First-principles data

cubic W (space group #229), vacancy-mediated jump of one Hf solute atom into an adjacent vacant W site, jump vector (0.5, 0.5, 0.5) in fractional coordinates, jump length 2.74 Å by PBEsol (remark: not checked against measurements) => energy barrier E_b 1.21 eV
cubic Ag (space group #225), vacancy-mediated jump of one Cu solute atom into an adjacent vacant Ag site, jump vector (0, 0.5, 0.5) in fractional coordinates, jump length 2.9 Å by RPBE (remark: not checked against measurements) => energy barrier E_b 0.50 eV
tetragonal Al3Zr (space group #139), jump of one matrix aluminum atom into an adjacent vacant aluminum site, tI16 Al3Zr-type cell, Al on 4d to an equivalent Al position, separation 2.83 Å, jump vector (-0.5, -0.5, 0) in units of the lattice vectors by RPBE (remark: not checked against measurements) => energy barrier E_b 0.57 eV
cubic Ir (space group #225), vacancy-mediated jump of one Zn solute atom into an adjacent vacant Ir site, jump vector (0, 0.5, 0.5) in fractional coordinates, jump length 2.72 Å by r²SCAN (remark: not checked against measurements) => energy barrier E_b 0.51 eV
cubic Cu (space group #225), jump of one matrix copper atom into an adjacent vacant copper site, jump vector (0, 0.5, 0.5) in fractional coordinates, jump length 2.53 Å by PBEsol (remark: not checked against measurements) => energy barrier E_b 0.78 eV
orthorhombic ScSi (space group #63), jump of one matrix silicon atom into an adjacent vacant silicon site, jump vector (0, -0.16, -0.5) in fractional coordinates, jump length 2.43 Å by r²SCAN (remark: not checked against measurements; not relaxed in its magnetic state) => energy barrier E_b 0.67 eV
Au (space group Fm-3m), jump of one solute Re atom into a neighboring Au vacancy, 2.92 Å jump with fractional vector 0, 0.5, 0.5 by RPBE (remark: not checked against measurements; sensitive to the k-points; not relaxed in its magnetic state; may depend on the cell's size) => energy barrier E_b 1.03 eV
cubic Ta (space group #229), vacancy-mediated jump of one Zn solute atom into an adjacent vacant Ta site, jump vector (0.5, 0.5, 0.5) in fractional coordinates, jump length 2.86 Å by RPBE (remark: not checked against measurements) => energy barrier E_b 0.51 eV
AuAl (space group P21/m), jump of one host Au atom into a neighboring Au vacancy, 2.96 Å jump with fractional vector 0.38, -0.5, 0.04, from the 2e Au site whose nearest neighbor is Al at 2.61 Å to an equivalent one, cell with β = 92° by PBEsol (remark: not checked against measurements) => energy barrier E_b 0.93 eV
rhombohedral Al5Mo (space group #167), jump of one matrix aluminum atom into an adjacent vacant aluminum site, migration from Al site 12c to Al site 18e, 2.76 Å apart, Δr = (0.32, 0.33, -0.09) in reduced coordinates by RPBE (remark: not checked against measurements) => energy barrier E_b 0.83 eV, reverse migration barrier 0.65 eV
hexagonal Ru (space group #194), vacancy-mediated jump of one Ag solute atom into an adjacent vacant Ru site, jump vector (1, 1, 0) in fractional coordinates, jump length 2.7 Å by RPBE (remark: not checked against measurements) => energy barrier E_b 1.26 eV
RhAl (space group Pm-3m), jump of one host Rh atom into a neighboring Rh vacancy, 2.98 Å jump with fractional vector 1, 0, 0 by RPBE (remark: not checked against measurements) => energy barrier E_b 3.14 eV